Formula  Symmetry  Method  Calculated electronic band gap [eV]
GeP4S7  P-3m1  HSE06 hybrid DFT  0.52